Crystal & Case & Theory & Remark & Result \\
\hline
a free-standing (011) film of 4 cation layers cut from polar orthorhombic (Pca21) HfO2 & polar axis c, bare & r2SCAN+rVV10 & not checked against measurements; it may have no barrier to the lower form; only metastable & effective coordination number in cation layer 1 (counted from the polarization's positive face) 4.7; effective coordination number in cation layer 2 (counted from the polarization's positive face) 6.2; effective coordination number in cation layer 3 (counted from the polarization's positive face) 6.3; effective coordination number in cation layer 4 (counted from the polarization's positive face) 5.2 \\
slab model of the orthorhombic Pbcn Hf0.5Zr0.5O2 (110) surface (free-standing, 4 cation layers) & bare slab with cations ordered in alternating Hf and Zr planes, Miller indices for a 5.0 × 5.7 × 5.2 Å cell & r2SCAN+rVV10 & not checked against measurements & effective coordination number in cation layer 1 (counted from the surface, mean of both faces) 5.3; effective coordination number in cation layer 2 (counted from the surface, mean of both faces) 5.9 \\
free-standing (010) slab of polar orthorhombic (Pca21) ZrO2 with 6 cation layers & polar axis [001], no adsorbates & r2SCAN+rVV10 & not checked against measurements & effective coordination number in cation layer 1 (counted from the surface, mean of both faces) 5.4; effective coordination number in cation layer 2 (counted from the surface, mean of both faces) 6.8; effective coordination number in cation layer 3 (counted from the surface, mean of both faces) 6.8 \\